Calculated properties

We ran DFT-r2SCAN on Ag3AsS4 (space group No. 31) ((100)-plane biaxial strain: +1%) and found that its hole mass (harmonic mean over directions) is 0.943 m_e, its energy relative to the unstrained cell is 1.049 meV/atom and its mean in-plane stress, positive in tension is 0.774 GPa.